Simulation summary

the gas-phase reaction AlCl2(NHEt) → AlHCl2 + HN=CHMe was studied in ωB97M-V//PBE0-D3(BJ) (remark: not checked against measurements; the saddle lies below the separated products), where its enthalpy of activation at 298 K (one step) equals 143.5 kJ mol⁻¹, its one-step activation free energy at 298 K and 1 bar equals 147 kJ mol⁻¹, its one-step activation free energy at 500 K and 1 bar equals 149 kJ mol⁻¹ and its one-step activation free energy at 700 K and 1 bar equals 151 kJ mol⁻¹.
Within PBEsol + a Boltzmann size-effect model, HfRuP [P-62m] ((0001) top surface, current along [11-20], single crystal with fully diffuse surfaces) (remark: not checked against measurements; its bulk resistivity comes from a calculation that missed its lab check; the lattice has imaginary phonons at 295 K in one or more functionals; the mean free path is too short for Boltzmann transport to be reliable) is found to have an electrical resistivity at T = 295 K for a square cross-section interconnect line with 5 nm width of 503 micro-ohm cm, an electrical resistivity at T = 295 K for a square cross-section interconnect line with 10 nm width of 462 micro-ohm cm and an electrical resistivity at T = 295 K for a square cross-section interconnect line with 20 nm width of 442 micro-ohm cm.
Within r2SCAN+rVV10//rev-vdW-DF2, the reaction TiCpCl3(g) + 5 AlH3(N(CH3)3)(g) → Al3Ti(s) + AlCp(g) + AlCl3(g) + 5 N(CH3)3(g) + 15/2 H2(g) (remark: this method missed its lab check, putting depositions too far uphill) is found to have a reaction energy without zero-point or thermal corrections of 1.45 eV, a Gibbs reaction energy at 200 °C, all gases at 1 bar each of -3.81 eV, a Gibbs reaction energy at 300 °C, all gases at 1 bar each of -4.82 eV and a Gibbs reaction energy at 400 °C, all gases at 1 bar each of -5.83 eV.
the gas-phase reaction WCl5(SMe2) → WCl5 + Me2S was studied in r2SCAN-D4//PBE0-D3(BJ) (remark: this method missed its lab check; spin-orbit coupling is treated only roughly), where its bond dissociation enthalpy at 298 K equals 91.8 kJ mol⁻¹.
CH2N* dissociation to CH2* + N* over the Ru/Si-terminated CsCl-type RuSi(110) slab was studied in rev-vdW-DF2, where its C–N distance in the transition state, breaking bond equals 1.94 angstrom, its magnitude of the imaginary frequency at the transition state in the rigid-slab approximation equals 499 cm-1, its total net Bader charge of the adsorbed species in the TS geometry equals -1.75 e and its ΔZPE‡ (forward) equals -0.10 eV.
3C-SiC (F-43m) with Al on 1.56% of the Si sites (7.6×10²⁰ cm⁻³) (periodic array of neutral dopants, at the undoped r2SCAN lattice, no spin-orbit coupling) was studied in DFT (r2SCAN) (remark: not checked against measurements), where its ratio of doped to pristine band group velocity at the Fermi level, with supercell folding corrected for equals 0.91, its spectral weight of the unfolded band at the Fermi surface equals 85 %, its proportion of the band's wavefunction weight on Al sites at E = EF equals 2.2 % and its site-projected band weight at the Fermi surface (replaced atom, before doping) equals 0.4 %.
Within B3LYP-D4/C-PCM with no outer waters, aqueous [ReO2F2(OH)(H2O)] (distorted octahedral, singlet) is found to have an O–H bond length for the most positively charged H of 0.973 angstrom, a zero-point energy correction of 129.1 kJ mol⁻¹ and a CN(Re) of 6.
O_i in amorphous InGaZnO4 with a low mass density of 4.75 g/cm³ (at a site where it rests at charge 0 as a peroxide ion, with O bonded to Ga at 1.90 Å, Ga at 1.95 Å, and O bonded to Zn at 2.07 Å, In at 2.33 Å, Fermi level at the conduction band minimum, against ½O2) was studied in HISS (remark: a learned potential made the glass; not checked against measurements, and a related check on crystals missed; one site in one model), where its formation energy in charge state 0 equals 0.96 eV and its formation energy in charge state -2 equals -1.92 eV.